{"formula": "lithium calcium zirconium sulfide Li2CaZrS4", "sg": "P2/m, monoclinic", "xc": "r2SCAN", "average atomic basin volume of lithium from Bader analysis [Å³]": 3.9, "average atomic basin volume of calcium from Bader analysis [Å³]": 12.4, "average atomic basin volume of zirconium from Bader analysis [Å³]": 12.6, "average atomic basin volume of sulfur from Bader analysis [Å³]": 30.6}
{"formula": "cesium cadmium oxide Cs2Cd2O3", "sg": "P21/c, monoclinic", "xc": "r2SCAN", "average atomic basin volume of cesium from Bader analysis [Å³]": 31.4, "average atomic basin volume of cadmium from Bader analysis [Å³]": 17.3, "average atomic basin volume of oxygen from Bader analysis [Å³]": 15.8}
{"formula": "intermetallic VW2", "sg": "I4/mmm, tetragonal", "xc": "r2SCAN", "average atomic basin volume of vanadium from Bader analysis [Å³]": 10.2, "average atomic basin volume of tungsten from Bader analysis [Å³]": 17.3}
{"formula": "BaMgPd2In4", "sg": "Amm2", "xc": "r2SCAN", "average atomic basin volume of barium from Bader analysis [Å³]": 25.1, "average atomic basin volume of magnesium from Bader analysis [Å³]": 9.4, "average atomic basin volume of palladium from Bader analysis [Å³]": 25.5, "average atomic basin volume of indium from Bader analysis [Å³]": 25.9}
{"formula": "intermetallic SrPdGa", "sg": "Pbcm, orthorhombic", "xc": "r2SCAN", "average atomic basin volume of strontium from Bader analysis [Å³]": 20.4, "average atomic basin volume of palladium from Bader analysis [Å³]": 26.2, "average atomic basin volume of gallium from Bader analysis [Å³]": 21.6}
{"formula": "BaBr2F2Pb", "sg": "P4mm, tetragonal", "xc": "r2SCAN", "average atomic basin volume of barium from Bader analysis [Å³]": 24.0, "average atomic basin volume of lead from Bader analysis [Å³]": 22.4, "average atomic basin volume of bromine from Bader analysis [Å³]": 34.5, "average atomic basin volume of fluorine from Bader analysis [Å³]": 13.9}
{"formula": "intermetallic Ta5Nb6Pd", "sg": "Immm, orthorhombic", "xc": "r2SCAN", "average atomic basin volume of tantalum from Bader analysis [Å³]": 18.5, "average atomic basin volume of niobium from Bader analysis [Å³]": 16.7, "average atomic basin volume of palladium from Bader analysis [Å³]": 20.3}
{"formula": "barium calcium copper oxide BaCaCuO3", "sg": "C2/m, monoclinic", "xc": "r2SCAN+U", "average atomic basin volume of barium from Bader analysis [Å³]": 22.8, "average atomic basin volume of calcium from Bader analysis [Å³]": 11.8, "average atomic basin volume of copper from Bader analysis [Å³]": 11.7, "average atomic basin volume of oxygen from Bader analysis [Å³]": 13.8}
{"formula": "At5B4Ce4", "sg": "C2/m, monoclinic", "xc": "r2SCAN+rVV10", "average atomic basin volume of cerium from Bader analysis [Å³]": 23.0, "average atomic basin volume of boron from Bader analysis [Å³]": 12.9, "average atomic basin volume of astatine from Bader analysis [Å³]": 53.3}
{"formula": "strontium calcium gallium germanide Sr2CaGa2Ge2", "sg": "Immm, orthorhombic", "xc": "r2SCAN", "average atomic basin volume of strontium from Bader analysis [Å³]": 21.6, "average atomic basin volume of calcium from Bader analysis [Å³]": 16.0, "average atomic basin volume of gallium from Bader analysis [Å³]": 25.6, "average atomic basin volume of germanium from Bader analysis [Å³]": 37.4}
{"formula": "intermetallic Ca2NiSn6", "sg": "Amm2, orthorhombic", "xc": "r2SCAN", "average atomic basin volume of calcium from Bader analysis [Å³]": 15.1, "average atomic basin volume of nickel from Bader analysis [Å³]": 17.8, "average atomic basin volume of tin from Bader analysis [Å³]": 31.2}
{"formula": "post-perovskite calcium ruthenium trioxide", "xc": "r2SCAN", "average atomic basin volume of calcium from Bader analysis [Å³]": 10.7, "average atomic basin volume of ruthenium from Bader analysis [Å³]": 10.8, "average atomic basin volume of oxygen from Bader analysis [Å³]": 11.4}
{"formula": "C13H23N3O3", "sg": "P1, triclinic", "xc": "r2SCAN+rVV10", "average atomic basin volume of carbon from Bader analysis [Å³]": 7.6, "average atomic basin volume of hydrogen from Bader analysis [Å³]": 6.2, "average atomic basin volume of oxygen from Bader analysis [Å³]": 17.2, "average atomic basin volume of nitrogen from Bader analysis [Å³]": 13.1}
{"formula": "Y3PdCu2Al3", "sg": "P-62m", "xc": "r2SCAN", "average atomic basin volume of yttrium from Bader analysis [Å³]": 16.1, "average atomic basin volume of palladium from Bader analysis [Å³]": 30.6, "average atomic basin volume of copper from Bader analysis [Å³]": 24.2, "average atomic basin volume of aluminum from Bader analysis [Å³]": 15.9}
{"formula": "bismuth magnesium iron oxide BiMgFeO5", "sg": "P21/c, monoclinic", "xc": "r2SCAN+U", "average atomic basin volume of bismuth from Bader analysis [Å³]": 13.8, "average atomic basin volume of magnesium from Bader analysis [Å³]": 4.8, "average atomic basin volume of iron from Bader analysis [Å³]": 9.2, "average atomic basin volume of oxygen from Bader analysis [Å³]": 15.9}
{"formula": "strontium calcium molybdenum oxide Sr2CaMoO6", "sg": "Fm-3m, cubic", "xc": "r2SCAN", "average atomic basin volume of strontium from Bader analysis [Å³]": 17.8, "average atomic basin volume of calcium from Bader analysis [Å³]": 10.2, "average atomic basin volume of molybdenum from Bader analysis [Å³]": 8.1, "average atomic basin volume of oxygen from Bader analysis [Å³]": 14.4}
{"formula": "C-type indium metaphosphate", "xc": "r2SCAN", "average atomic basin volume of indium from Bader analysis [Å³]": 11.2, "average atomic basin volume of phosphorus from Bader analysis [Å³]": 2.8, "average atomic basin volume of oxygen from Bader analysis [Å³]": 16.6}
{"formula": "MoO6Si2", "sg": "C2/c, monoclinic", "xc": "r2SCAN+U", "average atomic basin volume of molybdenum from Bader analysis [Å³]": 10.8, "average atomic basin volume of silicon from Bader analysis [Å³]": 2.7, "average atomic basin volume of oxygen from Bader analysis [Å³]": 15.5}
{"formula": "CoNbTe2", "sg": "P21/c", "xc": "r2SCAN+rVV10", "average atomic basin volume of cobalt from Bader analysis [Å³]": 12.5, "average atomic basin volume of niobium from Bader analysis [Å³]": 14.7, "average atomic basin volume of tellurium from Bader analysis [Å³]": 31.9}
{"formula": "Cd2Pt3O8", "sg": "R-3m", "xc": "r2SCAN", "average atomic basin volume of cadmium from Bader analysis [Å³]": 16.1, "average atomic basin volume of platinum from Bader analysis [Å³]": 13.1, "average atomic basin volume of oxygen from Bader analysis [Å³]": 12.0}
{"formula": "Mg2Ni3Si Laves phase", "xc": "r2SCAN", "average atomic basin volume of magnesium from Bader analysis [Å³]": 5.5, "average atomic basin volume of nickel from Bader analysis [Å³]": 16.8, "average atomic basin volume of silicon from Bader analysis [Å³]": 16.2}
{"formula": "intermetallic Ti2Nb3Mo2", "sg": "C2/m, monoclinic", "xc": "r2SCAN", "average atomic basin volume of titanium from Bader analysis [Å³]": 11.7, "average atomic basin volume of niobium from Bader analysis [Å³]": 18.6, "average atomic basin volume of molybdenum from Bader analysis [Å³]": 19.6}
{"formula": "Na4UTe5", "sg": "I4/m", "xc": "r2SCAN+rVV10", "average atomic basin volume of sodium from Bader analysis [Å³]": 10.0, "average atomic basin volume of uranium from Bader analysis [Å³]": 22.1, "average atomic basin volume of tellurium from Bader analysis [Å³]": 50.3}
{"formula": "Ag2InF6", "sg": "P42/mnm", "xc": "r2SCAN", "average atomic basin volume of silver from Bader analysis [Å³]": 17.4, "average atomic basin volume of indium from Bader analysis [Å³]": 11.5, "average atomic basin volume of fluorine from Bader analysis [Å³]": 15.0}
{"formula": "potassium sodium nickel oxide KNa2Ni2O4", "sg": "P21/c, monoclinic", "xc": "r2SCAN+U", "average atomic basin volume of potassium from Bader analysis [Å³]": 19.8, "average atomic basin volume of sodium from Bader analysis [Å³]": 8.6, "average atomic basin volume of nickel from Bader analysis [Å³]": 13.4, "average atomic basin volume of oxygen from Bader analysis [Å³]": 15.2}
{"formula": "intermetallic Ti3Cu4Ga2", "sg": "C2/m, monoclinic", "xc": "r2SCAN", "average atomic basin volume of titanium from Bader analysis [Å³]": 10.9, "average atomic basin volume of copper from Bader analysis [Å³]": 14.9, "average atomic basin volume of gallium from Bader analysis [Å³]": 16.4}
{"formula": "(NH4)2C2O4·H2O", "sg": "P21212", "xc": "r2SCAN+rVV10", "average atomic basin volume of carbon from Bader analysis [Å³]": 5.2, "average atomic basin volume of hydrogen from Bader analysis [Å³]": 2.2, "average atomic basin volume of oxygen from Bader analysis [Å³]": 16.9, "average atomic basin volume of nitrogen from Bader analysis [Å³]": 15.5}
{"formula": "strontium yttrium aluminum telluride Sr2YAlTe5", "sg": "Cmc21, orthorhombic", "xc": "r2SCAN+rVV10", "average atomic basin volume of strontium from Bader analysis [Å³]": 20.7, "average atomic basin volume of yttrium from Bader analysis [Å³]": 16.4, "average atomic basin volume of aluminum from Bader analysis [Å³]": 8.4, "average atomic basin volume of tellurium from Bader analysis [Å³]": 46.3}
{"formula": "low-temperature argyrodite AsILi6S5", "xc": "r2SCAN", "average atomic basin volume of lithium from Bader analysis [Å³]": 3.9, "average atomic basin volume of arsenic from Bader analysis [Å³]": 13.9, "average atomic basin volume of sulfur from Bader analysis [Å³]": 35.4, "average atomic basin volume of iodine from Bader analysis [Å³]": 54.2}
{"formula": "PbAs2O4", "sg": "P21/c", "xc": "r2SCAN", "average atomic basin volume of lead from Bader analysis [Å³]": 24.8, "average atomic basin volume of arsenic from Bader analysis [Å³]": 18.6, "average atomic basin volume of oxygen from Bader analysis [Å³]": 15.0}
{"formula": "As2Ba4ClI", "sg": "P2/m, monoclinic", "xc": "r2SCAN+rVV10", "average atomic basin volume of barium from Bader analysis [Å³]": 30.5, "average atomic basin volume of arsenic from Bader analysis [Å³]": 47.5, "average atomic basin volume of iodine from Bader analysis [Å³]": 53.0, "average atomic basin volume of chlorine from Bader analysis [Å³]": 41.1}
{"formula": "intermetallic Mg8PdCu2", "sg": "C2/m, monoclinic", "xc": "r2SCAN", "average atomic basin volume of magnesium from Bader analysis [Å³]": 8.0, "average atomic basin volume of palladium from Bader analysis [Å³]": 51.3, "average atomic basin volume of copper from Bader analysis [Å³]": 44.5}